Calculations on the etch step (*N)2(*NH)SnF + HF(g) + H2O(g) → (*N)2SnF2···*NH2 + H2O(g) (HF adding across the Sn-N back bond (to *NH), with H2O as the proton's relay; Sn in place of the reacting Si atom) on (0001)-oriented β-Si$_3$N$_4$ covered by NH$_2$ and NH species at respective areal densities of 6.0 and 6.0 per nm² (1.50 nm² supercell) with r²SCAN+rVV10 yield a Sn-F distance at the transition state (a bond that the reaction forms) of 2.41 Å, a O-H distance at the transition state (a bond that the reaction forms) of 1.23 Å, a N-H distance at the transition state (a bond that the reaction forms) of 1.39 Å, a F-H distance at the transition state (a bond that the reaction breaks) of 1.12 Å, a O-H distance at the transition state (a bond that the reaction breaks) of 1.17 Å and a lower bound on the transition state's imaginary frequency of 1018 cm-1. Calculations on the etch step (*Si)2(*SiF)SnF + HF(g) → (*Si)(*SiF)SnF2 + *SiH (HF breaking the Sn-Si back bond; Sn in place of the reacting Si atom) on (100) silicon with a 2×1 dimer reconstruction and every dimer atom singly F-terminated (1.18 nm² supercell) with r²SCAN+rVV10 yield a Sn-F distance at the transition state (a bond that the reaction forms) of 2.11 Å, a Si-H distance at the transition state (a bond that the reaction forms) of 1.80 Å, a F-H distance at the transition state (a bond that the reaction breaks) of 1.19 Å, a Sn-Si distance at the transition state (a bond that the reaction breaks) of 3.04 Å and a lower bound on the transition state's imaginary frequency of 905 cm-1.